DFT results

KLiCrO$_4$(100) surface [I$\bar{4}$, #82] (13.8 Å film) was studied in DFT (PBEsol), where its ionisation energy equals 6.69 eV.